Cs2ThO3 (#12) by r2SCAN+rVV10 => bulk modulus K 65 GPa
Li3Ga3SiTe4Se4 (#3) by r2SCAN+rVV10 => mean atomic volume 26.7 Å3/atom
Pm2Sn2O7 (#227) by r2SCAN+rVV10 => formation energy from the elements -2.88 eV per atom
MgScZr3N5 (#65) by r2SCAN => net magnetic moment μ 0.00 Bohr magnetons per atom
BaY2O4 (#10) by r2SCAN => bulk modulus K 94 GPa
AlB2-type YB2 (#191) by anisotropic Eliashberg theory in r2SCAN => superconducting transition temperature from anisotropic Eliashberg theory with the r2SCAN functional 1.1 K
BaIr2As2 (I4/mmm), (001) surface by r2SCAN+rVV10 => surface formation energy 0.78 J/m^2
Zr3As (Cmcm), (021) surface by r2SCAN => surface formation energy 1.80 J/m^2
CaAlTaO5 (#14), (1 1 0) surface, against: SiC by HSE06, as a correction to r2SCAN (remark: about 0.8 eV more on a face of like energy) => HSE06 ionization potential 7.73 eV, electron affinity χ calculated with HSE06 2.15 eV
CsK2In2AlSe6 (#108) by r2SCAN+rVV10 => mean atomic volume 28.8 Å3/atom
Fe2CrO4 (#91) by r2SCAN+U => mean atomic volume 10.8 Å3/atom
Li2Mo3Se4 (#1), (0 1 0) surface by r2SCAN (remark: may be polar) => surface formation energy 0.50 J/m^2
Ta2AlB6 (#191), (0001) surface by r2SCAN (remark: on (0001), with the saddle 0.05 eV below the gas) => ΔE‡_diss from H2O(g) (r²SCAN) 0.00 eV
NaPtGa2 (Pnma) by r2SCAN+rVV10 => bulk modulus K 71 GPa
NaGdI4 (#10) by r2SCAN => site magnetic moment (max.) 7.00 μ_B, volume magnetization μ_0M 0.00 T, FM stabilisation energy against the most favourable competing order -1 meV per magnetic atom
KNiIn4 (#63) by r2SCAN => formation energy from the elements -0.15 eV per atom
NiIn4Nb5O20 (#13) by r2SCAN => site magnetic moment (max.) 1.96 μ_B, volume magnetization μ_0M 0.00 T, FM stabilisation energy against the most favourable competing order -5 meV per magnetic atom
Hf2TaW3 (#194), (21-30) surface by r2SCAN => surface formation energy 3.09 J/m^2
Fe4BAs2 (#140) by r2SCAN => surface energy weighted by Wulff facet area fractions 0.65 J/m^2, area fraction of the dominant facet family in the Wulff shape 80 %, equilibrium morphology flatness 1, crystal elongation from the Wulff construction 2.31, sphericity of the equilibrium crystal shape 0.77, E_f of a 5 nm nanoparticle -0.016 eV per atom
ZnAl12 (R-3) by r2SCAN => shear modulus of elasticity 41 GPa, E-modulus 108 GPa
BaAl2O4 (#182) by HSE06 => computed energy band gap 5.64 eV [measured: BaAl2O4 (P63): band gap 5.8 eV (approximate)]
KSc2OTe2 (#123) by r2SCAN => shear modulus of elasticity 22 GPa, E-modulus 56 GPa
Ba4LaIn2SnO10 (#123) by r2SCAN => computed energy band gap 0.00 eV
KDySe2 (R-3m) by HSE06 (remark: 4f levels left out) => computed energy band gap 2.70 eV
CsCdScSe3 (#63) by r2SCAN => net magnetic moment μ 0.00 Bohr magnetons per atom
phenacite-type Li2MoO4 by r2SCAN => ρ 3.07 g/cm3, E_hull (compound itself excluded from the hull) -61 meV per atom, E_coh 5.20 eV per atom [measured: density 3.03 g/cm³ (single crystal)]
TiSn3 (#136) by r2SCAN => net magnetic moment μ 0.00 Bohr magnetons per atom
K3Mn2H2F5 (#71), (0 0 1) surface, against: CdTe by HSE06, as a correction to r2SCAN+rVV10 => HSE06 ionization potential 3.73 eV, electron affinity χ calculated with HSE06 -0.93 eV
Zr3InC2Bi (P21/m) by r2SCAN => formation energy from the elements -0.77 eV per atom
Au2Zr5N4 (#164) by r2SCAN => ρ 9.48 g/cm3, E_hull (compound itself excluded from the hull) 255 meV per atom, E_coh 6.29 eV per atom, N(E_F) 0.34 per eV per atom
Cs2GeSe3 (#12) by HSE06 => net magnetic moment μ 0.00 Bohr magnetons per atom
LuSc3As4 (Pm-3m) by r2SCAN => net magnetic moment μ 0.00 Bohr magnetons per atom